According to r2SCAN, by a search for non-collinear orders, MnNiSi2 [P21] has a total magnetic moment allowing for noncollinear order of 0.00 μB per formula unit.
According to r2SCAN+U, by a search for non-collinear orders, FeO6Si2Zn [C2/c] has a total magnetic moment allowing for noncollinear order of 0.00 μB per formula unit.